monoclinic hafnium oxide, (Cuᵢ + In(Hf)) complex | PBE0 | transition level above valence band (+2/+1): 1.22 eV | transition level above valence band (+1/0): 3.17 eV
hexagonal IrMg₃ (space group P6₃/mmc, #194), Vac(Ir)× center, Ir-rich regime | r2SCAN meta-GGA | formation energy: 1.71 eV